DFT results

Q: What does HSE06 give for the (1-11) surface of C24H28B2CaN16O2 [P-1] (ending in H (out of CH2) over CN (out of C2H2N), H, C2H2N, CH2 (out of C2H2N), H, C2N, H, CH (out of CH2) and HO, from the bulk band edges)?
A: The ionization potential (IP) is 7.06 eV.

Task: estimate the r²SCAN+rVV10 result for Y3TeI7 [P3m1].
Answer: exfoliation energy 12.2 meV Å⁻², E_exfol/atom 71 meV per atom, vacuum level difference between the two sides of the monolayer 0.25 eV and vertical distance between the top and bottom atoms of a layer 3.59 Å